Computed values

Q: What does WC give for TeSe$_2$ in P1, triclinic (remark: doubtful: it includes the strain energy of another functional's geometry)?
A: The enthalpy of mixing ΔH$_{mix}$ with respect to pure P3121 tellurium and P3121 selenium is -38.54 meV/atom.